Calculated properties

1. Ti12ZnGa3 in P4/mmm, neutral antisite zinc on the titanium sublattice (site 2 of 5), 32-atom cell, from the pure elements: GGA-PBEsol ΔEf 0.03 eV
2. Cs2MgCl4(100) surface in I4/mmm, 10.1 Å film: N12-SX calculated energy band gap 5.27 eV
3. ScRhCu2 in P4/mmm, ruthenium replacing rhodium, 1 in 8: HSE substitutional energy 0.95 eV
4. BaSrZnAl in R3m, La substituting for Sr, 1 in 7: r²SCAN a-axis length 4.504 Å, c-axis length 26.11 Å, average distance from the dopant site to its 6 nearest neighbors 3.186 Å, per-atom volume change ΔV/V0 -1.040 %
5. MgRhF6 in R-3, bismuth replacing rhodium, 1 in 4: HSE calculated widest band gap in the vicinity of the Fermi level 1.851 eV, maximum atom-resolved spin moment 0.788 Bohr magnetons
6. CsVI3 in P6_3/mmc: PBEsol+DMFT (remark: not the ground state) largest local d moment surviving at long times in the paramagnet 3.005 Bohr magnetons, max. d-shell μ_inst 3.091 Bohr magnetons
7. CaNiGa4(001) surface in Pmma, 20.5 Å film: BEEF-vdW (remark: doubtful: it includes the strain energy of another functional's geometry) E_surf 0.59 J m⁻²
8. ZrAgAl, (100) film, about 11 Å thick, with Cu for the outermost Ag: HISS calculated energy band gap 0.00 eV
9. Ba2CaScTi2O9 in P-3m1: HSE ΔHf -3.07 eV/atom
10. CrMo2CN2 in P-6m2: r²SCAN a-axis length 2.836 Å, c-axis length 8.185 Å, crystal density 8.268 g/cm³, nearest-neighbor distance averaged over all atoms 2.116 Å, shortest interatomic contact 2.072 Å
11. IrPt3 in Pm-3m, nickel replacing iridium, 1 in 8: r2SCAN+rVV10 DOS within ~0.4 eV of EF 1.374 states/eV per atom
12. TaCuZn2 in P4mm, In substituting for Zn (next to 4 Ta and 8 Zn), 1 in 16: r²SCAN a-axis length 2.838 Å, c-axis length 7.182 Å, average distance from the dopant site to its 12 nearest neighbors 2.850 Å, per-atom volume change ΔV/V0 1.897 %
13. ordered Ba2.5Sr0.5Mg2 in P4/mmm, yttrium replacing barium (4-fold site), 1 in 20: vdW-DF2 (remark: doubtful: it includes the strain energy of another functional's geometry) substitutional energy 0.67 eV
14. AgPd7Al in Imm2: LDA (remark: doubtful: it includes the strain energy of another functional's geometry) ΔHf -0.28 eV/atom
15. K2Ag2TiSe4 in C222, strontium replacing potassium, 1 in 8: HSE a-axis length 6.161 Å, unit-cell parameter b 13.55 Å, c-axis length 6.129 Å, average distance from the dopant site to its 18 nearest neighbors 3.893 Å, per-atom volume change ΔV/V0 -0.952 %
16. MoOCl4 in I4, phosphorus replacing oxygen, 1 in 4: HSE06+D3(BJ) (remark: doubtful) calculated widest band gap in the vicinity of the Fermi level 0.717 eV
17. BaCaCdSb2(100) surface in Cmc2_1, 7.1 Å film: GGA-PBEsol E_surf 0.75 J m⁻²
18. InBNP(010) surface in Cm, 4.5 Å film: r²SCAN nearest-neighbor distance averaged over all atoms 1.730 Å, z_max − z_min of the slab's atomic positions 3.901 Å, shortest interatomic contact 1.321 Å
19. SrMg2Y(110) surface in P4/mmm, 11.1 Å film: TASK DOS within ~0.2 eV of EF 0.727 states/eV per atom
20. Pb4SnS2Se3 in R3m: r²SCAN calculated widest band gap in the vicinity of the Fermi level 0.414 eV, calculated electronic gap between occupied and empty levels 0.414 eV
21. PdSnTe4 in P2_1/c: HSE (remark: doubtful: it includes the strain energy of another functional's geometry) ΔHf -0.19 eV/atom
22. Nb3Cr3C in Fd-3m, scandium replacing niobium, 1 in 12: r²SCAN a-axis length 11.52 Å, average distance from the dopant site to its 2 nearest neighbors 2.221 Å, per-atom volume change ΔV/V0 0.541 %
23. La2CuZn4Ga3 in P-4m2, neutral H interstitial, 30-atom cell: r2SCAN+SOC DOS within ~0.4 eV of EF 0.369 states/eV per atom
24. Zr3Pd2In in P4/mmm: MACE-MPA-0 (machine-learned potential) bulk elastic modulus 112 GPa